DFT results

Formula  Case  Functional  Remark  Result
silanol-terminated SiO₂ (α-cristobalite, (101) face) with 4.9 single ≡Si–OH sites per nm²  O atom (in C6H20HfLaN3O2; bonded to Hf and La) of the adsorbed product of the step La-O-H* + Hf(NMe2)4 → La-O-Hf(NMe2)3* + HNMe2 (earlier: LaCp3 binds at O-H and loses Cp as CpH, then H2O replaces the grafted group's Cp with OH, releasing CpH (twice)), 0.61 nm⁻² coverage  r2SCAN ΔSCF on r2SCAN+rVV10 geometries  not checked against measurements; the product may have lower forms  core-level O 1s binding-energy shift (relative to O bonded to 2 H in gaseous H2O) -5.05 eV; initial-state part of the O 1s shift (relative to O bonded to 2 H in gaseous H2O) -1.10 eV; final-state (screening) part of the O 1s shift (relative to O bonded to 2 H in gaseous H2O) -3.95 eV
non-crystalline InGaZnO₄  O atom (neighbours In at 2.10 Å (which has 5 O), In at 2.13 Å (5 O), In at 2.18 Å (6 O); 2.51 Å from the defect) at interstitial H (charge -1; as H on metal; nearest metals Zn at 1.7 Å, Zn at 1.7 Å, Ga at 2.2 Å, In at 2.8 Å and In at 3.0 Å)  HSE06 ΔSCF on r2SCAN geometries  not checked against measurements; a learned potential made the glass; usually not the lowest form at this charge; without the cell's charged background, about 0.2 eV higher per unit of positive charge  core-level O 1s binding-energy shift (relative to its element's mean in the defect-free film) -1.24 eV
sapphire (Al₂O₃)  carbon–hydrogen defect pair (C_Al–Hᵢ), charge +2, atom: O with 1 H at 1.01 Å and 3 Al at 1.88 to 1.91 Å, 1.0 Å from the defect  r2SCAN ΔSCF  such values missed their lab check  core-level O 1s binding-energy shift (relative to the perfect crystal) 2.50 eV; initial-state part of the O 1s shift (relative to the perfect crystal) 2.19 eV; final-state (screening) part of the O 1s shift (relative to the perfect crystal) 0.31 eV
amorphous In-Ga-Zn-O (In:Ga:Zn = 2:1:2)  random atom, no defects introduced  LAK ΔSCF on r2SCAN geometries  not checked against measurements; a learned potential made the glass  core-level O 1s binding-energy shift (relative to its element's mean in the defect-free film, mean over the 4 sites where it's bonded to 2 Ga and 1 Zn) 0.19 eV; core-level O 1s binding-energy shift (relative to its element's mean in the defect-free film, mean over the 3 sites where it's bonded to 1 Ga and 3 Zn) 0.19 eV; core-level O 1s binding-energy shift (relative to its element's mean in the defect-free film, mean over the 5 sites where it's bonded to 2 In and 2 Zn) 0.00 eV; core-level O 1s binding-energy shift (relative to its element's mean in the defect-free film, mean over the 4 sites where it's bonded to 3 In and 1 Zn) -0.13 eV; core-level O 1s binding-energy shift (relative to its element's mean in the defect-free film, mean over the 4 sites where it's bonded to 1 In, 1 Ga and 1 Zn) -0.13 eV; core-level Zn 2p binding-energy shift (relative to its element's mean in the defect-free film, mean over 8 sites) 0.02 eV